Computed values

Formula & System & Method & Remark & Result \\
\hline
amorphous SiO$_2$ with a surface OH density of 4.1 nm⁻² & surface O atom (bonded to H and Si, and to Hf of the adsorbate; 0.3 Å below the adsorbate-free surface's top heavy atom) beside the adsorbed product of the step O-H* + O-Hf(OMe)3* → (O)2Hf(OMe)2* + MeOH (earlier: Hf(OMe)4 monomer binds at O-H and loses OMe as MeOH), adsorbed at an areal density of 0.69/nm² & r2SCAN ΔSCF on r2SCAN+rVV10 geometries & its lab check passed, but had no case like this; one small patch, and a learned potential made the glass; the surface is metastable, as it has a lower form; the product may have lower forms & O 1s BE (vs. E$_{vac}$ of the adsorbate-free surface, one-point calibration to experiment) 539.95 eV; O 1s binding energy shift relative to the substrate peak 1.75 eV; initial-state part of BE(O 1s) − BE(substrate O 1s) 1.41 eV; final-state relaxation term in BE(O 1s) − BE(substrate O 1s) 0.34 eV \\
hydroxyl-covered monoclinic HfO$_2$($\bar{1}$11) with OH densities of 2.3 nm⁻² (terminal) and 2.3 nm⁻² (bridging) & surface O atom (bonded to 2 Hf, and to Si of the adsorbate; 0.6 Å below the adsorbate-free surface's top heavy atom) beside intact adsorbed (3-aminopropyl)triethoxysilane, adsorbed at an areal density of 0.76/nm² & HSE06 ΔSCF on r2SCAN+rVV10 geometries & its lab check passed, but had no case like this; partly dissociated, with a bond stretched by over 18%; a bond of the surface opens & O 1s BE (vs. E$_{vac}$ of the adsorbate-free surface, one-point calibration to experiment) 535.55 eV; O 1s binding energy shift relative to the substrate peak 0.35 eV \\
clean α-Al$_2$O$_3$(0001) slab & surface O atom (bonded to Al, and to Mo of the adsorbate; 0.9 Å above the adsorbate-free surface's top heavy atom) beside intact adsorbed MoOCl4, adsorbed at an areal density of 0.73/nm² & r2SCAN ΔSCF on r2SCAN+rVV10 geometries & its lab check passed, but had no case like this; partly dissociated, with a bond stretched by over 18%; a bond of the surface opens; less sure, as electrons probably drifted into a level that the hole pulls down & O 1s BE (vs. E$_{vac}$ of the adsorbate-free surface, one-point calibration to experiment) 536.86 eV; O 1s binding energy shift relative to the substrate peak 1.52 eV; final-state relaxation term in BE(O 1s) − BE(substrate O 1s) -1.44 eV \\